Calculated properties

(101)-oriented Mg4NiCu surface [P4/mcc, tetragonal], 8.0 Å thick film by HSE06 (remark: doubtful: it includes the strain energy of another functional's geometry) => γ_surf 1.0 J m⁻²
LaTlSSe [R3m], (11-20) surface, 10.7 Å film by r2SCAN => γ_surf 0.6 J m⁻²
(101)-oriented RhAu4 surface [I4/m, tetragonal], 10.2 Å thick film by r2SCAN => vacuum work function 5.3 eV
(010)-oriented Sc5AlN6 surface [Cmmm, orthorhombic], 13.2 Å thick film by r2SCAN => γ_surf 1.2 J m⁻²